Q: What does r²SCAN give for Mg2SiS4 (space group Fd-3m)?
A: The mass per unit volume is 2.59 g/cc and the cohesive energy per atom is 4.03 eV atom⁻¹.